Simulation summary

formula  system  method  Bader charge of the reacting Ti atom at the transition state [e]  Bader charge of the reacting C atom at the transition state [e]  Bader charge of the reacting O atom at the transition state [e]
bare TiN(100) slab  reaction C4H7O2* → C4H7O* + O* at a full inhibitor layer of butanoic acid (bound by nPrCOOH → C4H7O2* + ½ H2; 5.6 per nm²), in-plane cell area 1.78 nm²  r2SCAN+rVV10  1.93  0.67  -0.93